Crystal	System	Theory	Remark	Distance from Hf to its nearest bonded O neighbour [Å]	Length of the longest hafnium–oxygen bond [Å]
bare monoclinic HfO2(001)	surface Hf atom (bonded to 6 O; 0.9 Å below the adsorbate-free surface's top heavy atom) beside reacted Cl2 (split into Cl (on Hf) and Cl (on O)), coverage 0.95 per nm²	r2SCAN+rVV10	the surface is metastable, as it has a lower form; other products may be lower	1.97	2.35